Calculated properties

## aqueous cleavage of the Si-As bond of SiH2(OH)-AsH2 (a cluster model of arsenic-doped silicon) by HF with H3O⁺, 3 additional explicit water molecules, 1 M preassociated etchant, associative pathway
ωB97M-V/SMD//B3LYP-D4 results
remark: this method missed its lab check; the change with temperature is unreliable
Gibbs energy barrier at 80 °C (largest rise from the reactants or any minimum reached first): 63.4 kJ/mol
log10 of the Eyring rate per bond in s⁻¹ (80 °C, 1 mol/L of preassociated etchant): 3.5

## aqueous oxidation of the Si-Sb bond of SiF3-SbH2 (a cluster model of antimony-doped silicon) by H2O2, with 3 extra water molecules treated explicitly, 1 mol L⁻¹ etchant, oxidation via a multistep mechanism
ωB97M-V/SMD//B3LYP-D4 results
remark: this method missed its lab check; the change with temperature is unreliable
Gibbs energy barrier at 80 °C (largest rise from the reactants or any minimum reached first): 70.7 kJ/mol
log10 of the Eyring rate per bond in s⁻¹ (80 °C, 1 mol/L of etchant): 2.4

## the aqueous cleavage of the Ge-O bond of Ge(SiH3)3-OH (a cluster model of SiGe) by HCl, 3 further explicit waters, etchant at 1 mol/L, its parts already together, associative path
ωB97M-V/SMD//B3LYP-D4 results
remark: this method missed its lab check; the change with temperature is unreliable
Gibbs energy barrier at 80 °C (largest rise from the reactants or any minimum reached first): 26.5 kJ/mol
log10 of the Eyring rate per bond in s⁻¹ (80 °C, 1 mol/L of preassociated etchant): 8.9

## neutral aqueous hydrolysis of Si(OSiH₃)F₂–OSiH₃ (a cluster mimicking SiO₂) at the Si–O bond, model with 6 extra explicit waters, reacting associatively in pure water
ωB97M-V/SMD//B3LYP-D4 results
remark: this method missed its lab check; the change with temperature is unreliable
Gibbs energy barrier at 80 °C (largest rise from the reactants or any minimum reached first): 54.3 kJ/mol
log10 of the Eyring rate per bond in s⁻¹ (80 °C, in pure water): 4.8
Gibbs energy barrier at 160 °C (largest rise from the reactants or any minimum reached first): 70.2 kJ/mol
log10 of the Eyring rate per bond in s⁻¹ (160 °C, in pure water): 4.5

## the aqueous cleavage of the Si-O bond of Si(OH)3-OH by HF, 4 further explicit waters, etchant at 1 mol/L, associative path
ωB97M-V/SMD//B3LYP-D4 results
remark: this method missed its lab check; the change with temperature is unreliable
Gibbs energy barrier at 80 °C (largest rise from the reactants or any minimum reached first): 72.1 kJ/mol
log10 of the Eyring rate per bond in s⁻¹ (80 °C, 1 mol/L of etchant): 2.2

## aqueous-phase H₂O₂/HF oxidation of the Si–Si bond in a SiHF₂-SiH₃ cluster representing silicon, extra explicit H2O: 3, etchant: 1 M and preassociated, oxidation: multistep
ωB97M-V/SMD//B3LYP-D4 results
remark: this method missed its lab check; the change with temperature is unreliable
Gibbs energy barrier at 80 °C (largest rise from the reactants or any minimum reached first): 67.6 kJ/mol
log10 of the Eyring rate per bond in s⁻¹ (80 °C, 1 mol/L of preassociated etchant): 2.9

## H₃PO₄-mediated hydrolytic Ge–Ge scission of Ge(GeH₃)₂(OH)-GeH₃, a cluster model for germanium, in water, adduct-free direct pathway, 1 M etchant, 3 added explicit waters
ωB97M-V/SMD//B3LYP-D4 results
remark: this method missed its lab check; the change with temperature is unreliable; ωB97M-V's barriers for Ge and SiGe are far above those from measured etch rates
Gibbs energy barrier at 80 °C (largest rise from the reactants or any minimum reached first): 155.3 kJ/mol
log10 of the Eyring rate per bond in s⁻¹ (80 °C, 1 mol/L of etchant): -10.1
Gibbs energy barrier at 160 °C (largest rise from the reactants or any minimum reached first): 172.3 kJ/mol
log10 of the Eyring rate per bond in s⁻¹ (160 °C, 1 mol/L of etchant): -7.8

## aqueous-phase attack of the H₂F₃⁻ ion that cleaves the Si–N bond of SiH(OH)₂-NHSiH₃ (a cluster representing silicon nitride), 3 additional explicit water molecules, 1 M etchant, associative mechanism
ωB97M-V/SMD//B3LYP-D4 results
remark: this method missed its lab check; the change with temperature is unreliable; ωB97M-V's Si-N barriers are far below those from measured etch rates
Gibbs energy barrier at 80 °C (largest rise from the reactants or any minimum reached first): 57.8 kJ/mol
log10 of the Eyring rate per bond in s⁻¹ (80 °C, 1 mol/L of etchant): 4.3

## the aqueous cleavage of the Si-O bond of SiF3-OSiH3 (a cluster model of SiO2) by HF, 1 further explicit water, etchant at 1 mol/L, associative path
ωB97M-V/SMD//B3LYP-D4 results
remark: this method missed its lab check; the change with temperature is unreliable
Gibbs energy barrier at 80 °C (largest rise from the reactants or any minimum reached first): 66.5 kJ/mol
log10 of the Eyring rate per bond in s⁻¹ (80 °C, 1 mol/L of etchant): 3.0

## cleavage of the Si–O bond in Si(OH)₃-OH by aqueous HF₂⁻, 4 additional explicit water molecules, 1 M etchant, associative mechanism
ωB97M-V/SMD//B3LYP-D4 results
remark: this method missed its lab check; the change with temperature is unreliable
Gibbs energy barrier at 80 °C (largest rise from the reactants or any minimum reached first): 59.7 kJ/mol
log10 of the Eyring rate per bond in s⁻¹ (80 °C, 1 mol/L of etchant): 4.0

## aqueous-phase scission of the gallium–nitrogen bond in GaF₂(H₂O)-NHGa(OH)₂(H₂O) (a molecular model for GaN) by the OH⁻ ion, 3 extra explicit H2O, [etchant] = 1 M, hydrolysis pathway
ωB97M-V/SMD//B3LYP-D4 results
remark: this method missed its lab check; the change with temperature is unreliable; the metal has fewer neighbors than in many solids, so may react far more easily than its film; the metal may hold too few waters; ωB97M-V's barriers on metals are below measured ones; forms with a further bridge, which can be much lower, were left out
Gibbs energy barrier at 80 °C (largest rise from the reactants or any minimum reached first): 52.6 kJ/mol
log10 of the Eyring rate per bond in s⁻¹ (80 °C, 1 mol/L of etchant): 5.1

## neutral aqueous hydrolysis of Si(OH)F₂–OSiH₃ (a cluster mimicking SiO₂) at the Si–O bond, no further explicit solvent waters, etchant at 1 M, associative pathway
ωB97M-V/SMD//B3LYP-D4 results
remark: this method missed its lab check; the change with temperature is unreliable
Gibbs energy barrier at 80 °C (largest rise from the reactants or any minimum reached first): 126.5 kJ/mol
log10 of the Eyring rate per bond in s⁻¹ (80 °C, in pure water): -5.8
Gibbs energy barrier at 160 °C (largest rise from the reactants or any minimum reached first): 134.8 kJ/mol
log10 of the Eyring rate per bond in s⁻¹ (160 °C, in pure water): -3.3